Calculated properties

Q: What does B2GP-PLYP-D3(BJ)//ωB97X-D3(BJ) give for the gas-phase dissociative ionization e⁻ + As(iPr)Cl2 → As(iPr)Cl⁺ + Cl + 2 e⁻ (remark: not checked against measurements)?
A: The thermochemical threshold energy at 0 K is 11.21 eV.

Task: estimate the PBE0-D3(BJ)//ωB97X-D3(BJ) result for dissociative ionization of gaseous Sb(OH)₂ to Sb(OH)⁺ + OH + 2e⁻ by electron impact (remark: not checked against measurements).
Answer: thermochemical threshold energy at 0 K 11.33 eV

Task: estimate the CCSD(T)//ωB97X-D3(BJ) result for the gas-phase dissociative ionization e⁻ + AlEt2Cl → AlEtCl⁺ + C2H5 + 2 e⁻ (remark: not checked against measurements).
Answer: thermochemical threshold energy at 0 K 10.15 eV

Task: estimate the B2GP-PLYP-D3(BJ)//ωB97X-D3(BJ) result for the process MoO₂FCl(g) + e⁻ → MoO₂F(g) + Cl⁺(g) + 2e⁻ (remark: not checked against measurements).
Answer: thermochemical threshold energy at 0 K 17.27 eV

Task: estimate the ωB97M-V//ωB97X-D3(BJ) result for the gas-phase ion-pair formation e⁻ + AlH3(NCMe) → AlH2(NCMe)⁺ + H⁻ + e⁻ (NCMe: acetonitrile) (remark: not checked against measurements).
Answer: thermochemical threshold energy at 0 K 8.02 eV

Task: estimate the CCSD(T)//ωB97X-D3(BJ) result for the gas-phase dissociative electron attachment e⁻ + Te(iPr)2 → Te(iPr) + iPr⁻ (remark: not checked against measurements; a structure keeps a stray imaginary mode).
Answer: thermochemical threshold energy at 0 K 2.32 eV

Q: What does ωB97M-V//ωB97X-D3(BJ) give for ScClI⁺ formation from gas-phase ScCl₂I (e⁻ + ScCl₂I → ScClI⁺ + Cl + 2e⁻) (remark: not checked against measurements)?
A: The thermochemical threshold energy at 0 K is 12.17 eV.

Task: estimate the PBE0-D3(BJ)//ωB97X-D3(BJ) result for the process CHF₂Br(g) + e⁻ → CF₂Br(g) + H⁺(g) + 2e⁻.
Answer: thermochemical threshold energy at 0 K 17.72 eV

Task: estimate the CCSD(T)//ωB97X-D3(BJ) result for the gas-phase dissociative ionization e⁻ + iBu → CH3CH(CH)CH3⁺ (rearranged) + H + 2 e⁻ (parent molecule: isobutyl radical) (remark: not checked against measurements).
Answer: thermochemical threshold energy at 0 K 10.41 eV

Q: What does ωB97M-V//ωB97X-D3(BJ) give for the gas-phase ion-pair formation e⁻ + SiMeCl → SiCl⁺ + CH3⁻ + e⁻ (remark: not checked against measurements)?
A: The thermochemical threshold energy at 0 K is 10.27 eV.

Task: estimate the ωB97M-V//ωB97X-D3(BJ) result for the process GeHF₂Cl(g) + e⁻ → GeF₂Cl(g) + H⁺(g) + 2e⁻ (remark: not checked against measurements).
Answer: thermochemical threshold energy at 0 K 16.91 eV

Q: What does r2SCAN-D4//ωB97X-D3(BJ) give for the gas-phase dissociative ionization e⁻ + Ge(vinyl)2 → Ge(vinyl) + C2H3⁺ + 2 e⁻ (remark: not checked against measurements)?
A: The thermochemical threshold energy at 0 K is 11.76 eV.

Q: What does ωB97M-V//ωB97X-D3(BJ) give for the gas-phase dissociative electron attachment e⁻ + 1-C6H12 → CH3CH2CH2CHCHCH2 + H⁻ (parent molecule: 1-hexene) (remark: not checked against measurements)?
A: The thermochemical threshold energy at 0 K is 2.80 eV.

Q: What does PBE0-D3(BJ)//ωB97X-D3(BJ) give for the gas-phase ion-pair formation e⁻ + CrO2H(OiPr) → CrO2H⁻ + OiPr⁺ (rearranged) + e⁻ (remark: not checked against measurements; the double hybrid and the other functionals disagree)?
A: The thermochemical threshold energy at 0 K is 6.06 eV.

Q: What does PBE0-D3(BJ)//ωB97X-D3(BJ) give for electron-impact ion-pair formation from gas-phase CoH(CO)₂ producing CoH(CO)⁻ and CO⁺ (remark: not checked against measurements; the double hybrid and the other functionals disagree)?
A: The thermochemical threshold energy at 0 K is 13.91 eV.

Task: estimate the r2SCAN-D4//ωB97X-D3(BJ) result for the gas-phase dissociative ionization e⁻ + InCl2(NEt2) → InCl2 + NEt2⁺ (rearranged) + 2 e⁻ (remark: not checked against measurements).
Answer: thermochemical threshold energy at 0 K 7.35 eV

Task: estimate the CCSD(T)//ωB97X-D3(BJ) result for SeCl₂⁺ formation from gas-phase SeOCl₂ (e⁻ + SeOCl₂ → SeCl₂⁺ + O + 2e⁻) (remark: not checked against measurements).
Answer: thermochemical threshold energy at 0 K 12.97 eV

Q: What does ωB97M-V//ωB97X-D3(BJ) give for the gas-phase dissociative electron attachment e⁻ + SiMe2(OSiMe3)2 → SiMe2(OSiMe3)⁻ + OSiMe3 (parent molecule: octamethyltrisiloxane) (remark: not checked against measurements)?
A: The thermochemical threshold energy at 0 K is 4.99 eV.

Q: What does r2SCAN-D4//ωB97X-D3(BJ) give for the gas-phase dissociative ionization e⁻ + Sn(NMe2)4 → Sn(NMe2)3 + NMe2⁺ + 2 e⁻ (remark: not checked against measurements; a ground state's spin is unsure; the ion is taken intact, though it has a lower isomer)?
A: The thermochemical threshold energy at 0 K is 10.48 eV.

Task: estimate the CCSD(T)//ωB97X-D3(BJ) result for the gas-phase dissociative ionization e⁻ + SiHEt3 → SiHEt2 + C2H5⁺ + 2 e⁻ (remark: not checked against measurements).
Answer: thermochemical threshold energy at 0 K 11.81 eV

Q: What does B2GP-PLYP-D3(BJ)//ωB97X-D3(BJ) give for the gas-phase dissociative electron attachment e⁻ + SbCl2(OEt) → SbCl2 + OEt⁻ (remark: not checked against measurements)?
A: The thermochemical threshold energy at 0 K is 1.56 eV.

Task: estimate the PBE0-D3(BJ)//ωB97X-D3(BJ) result for the gas-phase dissociative ionization e⁻ + SiI4 → SiI3 + I⁺ + 2 e⁻ (remark: not checked against measurements).
Answer: thermochemical threshold energy at 0 K 13.14 eV

Task: estimate the ωB97M-V//ωB97X-D3(BJ) result for the process IrBr(CO)₃(g) + e⁻ → Ir(CO)₃(g) + Br⁺(g) + 2e⁻ (remark: not checked against measurements).
Answer: thermochemical threshold energy at 0 K 15.20 eV

Q: What does B2GP-PLYP-D3(BJ)//ωB97X-D3(BJ) give for the gas-phase dissociative electron attachment e⁻ + SnMeF → SnF⁻ + CH3 (remark: not checked against measurements)?
A: The thermochemical threshold energy at 0 K is 1.32 eV.

Task: estimate the ωB97M-V//ωB97X-D3(BJ) result for the gas-phase dissociative electron attachment e⁻ + OSiMe3 → Si(O)Me2 + CH3⁻ (parent molecule: trimethylsiloxyl radical) (remark: not checked against measurements).
Answer: thermochemical threshold energy at 0 K 1.06 eV

Task: estimate the CCSD(T)//ωB97X-D3(BJ) result for the gas-phase dissociative electron attachment e⁻ + NiFCl → NiCl⁻ + F (remark: not checked against measurements; a ground state's spin is unsure).
Answer: thermochemical threshold energy at 0 K 3.48 eV

Task: estimate the r2SCAN-D4//ωB97X-D3(BJ) result for the gas-phase dissociative electron attachment e⁻ + ReO3(OMe) → ReO2(OMe)⁻ + O (remark: not checked against measurements).
Answer: thermochemical threshold energy at 0 K 4.77 eV

Task: estimate the PBE0-D3(BJ)//ωB97X-D3(BJ) result for the gas-phase dissociative ionization e⁻ + SnMe3(NMe2) → SnMe3⁺ + NMe2 + 2 e⁻ (remark: not checked against measurements).
Answer: thermochemical threshold energy at 0 K 8.86 eV

Task: estimate the PBE0-D3(BJ)//ωB97X-D3(BJ) result for the gas-phase dissociative ionization e⁻ + Ta(NtBu)(NMe2)2 → Ta(NMe2)2⁺ + NtBu + 2 e⁻ (remark: not checked against measurements; a ground state's spin is unsure).
Answer: thermochemical threshold energy at 0 K 11.49 eV

Q: What does ωB97M-V//ωB97X-D3(BJ) give for the gas-phase dissociative electron attachment e⁻ + SiFClI2 → SiClI2 + F⁻ (remark: not checked against measurements)?
A: The thermochemical threshold energy at 0 K is 2.99 eV.

Task: estimate the B2GP-PLYP-D3(BJ)//ωB97X-D3(BJ) result for the reaction SnF₂Cl(g) + e⁻ → SnF₂⁺(g) + Cl⁻(g) + e⁻ (remark: not checked against measurements).
Answer: thermochemical threshold energy at 0 K 9.08 eV

Q: What does B2GP-PLYP-D3(BJ)//ωB97X-D3(BJ) give for the process TiF(NH₃)(g) + e⁻ → Ti(NH₃)(g) + F⁺(g) + 2e⁻ (remark: not checked against measurements; a ground state's spin is unsure)?
A: The thermochemical threshold energy at 0 K is 23.41 eV.